crystal & case & theory & remark & result \\
\hline
amorphous TiO$_{2}$ surface with an OH density of 4.1 nm⁻² & MoCl5 adsorbed on a full inhibitor layer of aniline (bound by aniline + OH* → C6H6N* + H2O; 2.7 per nm²), A = 1.46 nm² per cell & r²SCAN+rVV10 & its electronic state is in doubt; one patch of a glass that a learned potential made & shortest distance from the molecule's Cl to the surface's Ti 2.53 Å; shortest distance from the molecule's Mo to the surface's O 2.04 Å; Δz of the precursor's Mo from the undisturbed layer's top heavy atom, positive above it -2.1 Å; net QTAIM (Bader) charge of the adsorbed species -0.78 e \\
bare TiN(100) & TiCl4 adsorbed on a full inhibitor layer of bis(dimethylamino)dimethylsilane (bound by SiMe2(NMe2)2 → SiC4H12N* + C2H6N*; 1.1 per nm²), 1.78 nm² cell & r²SCAN+rVV10 & - & shortest distance from the molecule's Cl to the surface's Ti 2.44 Å; shortest distance from the molecule's Ti to the surface's N 2.10 Å; closest approach of the molecule's Ti to any inhibitor N atom 2.09 Å; Δz of the precursor's Ti from the undisturbed layer's top heavy atom, positive above it -0.7 Å; net QTAIM (Bader) charge of the adsorbed species -0.83 e \\